First-principles data

- rhombohedral ZnBa2SeO6 (R-3m, no. 166): PET-MAD-S 1.6 (machine-learned potential) compression modulus 117 GPa
- CoNi2Pd (P4/mmm): PBEsol compression modulus 221 GPa
- cubic TiZnCl6 (Fm-3m, no. 225): PBEsol compression modulus 47 GPa
- MgHf3Pt2 (P4/mmm): PBEsol compression modulus 140 GPa
- tetragonal Zr2Ta5 (I4/mmm, no. 139): PET-OMAD-S (machine-learned potential) compression modulus 127 GPa
- LuScCu2O2Se2 (P4mm): SevenNet-0+D3(BJ) (machine-learned potential) compression modulus 113 GPa
- rhombohedral NdCsO2 (R-3m, no. 166): SevenNet-l3i5 (machine-learned potential) compression modulus 71 GPa
- cubic NiMoNb2 (Fm-3m, no. 225): PET-OMat-S (machine-learned potential) compression modulus 183 GPa
- trigonal Cu3ScP2 (P-3m1, no. 164): PBEsol compression modulus 134 GPa
- trigonal TiLiCs2Cl6 (P-3m1, no. 164): SevenNet-0 (machine-learned potential) compression modulus 12 GPa
- Ti2Fe (I4/mmm): EAM (force field) (remark: doubtful: it relaxed to a cell whose proportions differ from the given one's by over 8%) compression modulus 128 GPa
- D022 Pt3V: r²SCAN compression modulus 255 GPa